First-principles data

With DFT (LDA), we obtain for Ag2HgBr4 (Fmm2) a computed electronic band gap of 1.09 eV.